Calculated properties

Hf-Ta-Nb compound HfTaNb (P3m1)
functional: PBEsol
density: 13.35 g/cm³
mean distance to the nearest neighbour: 2.839 Å
lattice constant a: 4.697 Å
lattice constant c: 2.945 Å
mean distance from the Hf site to its 14 nearest neighbours: 3.081 Å